With r²SCAN, we obtain for the (100) surface plane of intermetallic Ho5Mg24 (I-43m) (terminated by 2 Mg, with 2 Ho beneath) a workfunction of 3.5 eV.

Calculations on a Mg-on-Sc substitution in pyrochlore O7Sc2Si2 (Fd-3m) (growth conditions most conducive to defect formation) with r2SCAN with HSE06 band edges (remark: further charges may be stable) yield a defect formation energy of the 0 charge state for EF at the valence band edge of 1.39 eV and a defect formation energy of the -1 charge state for EF at the valence band edge of 2.35 eV.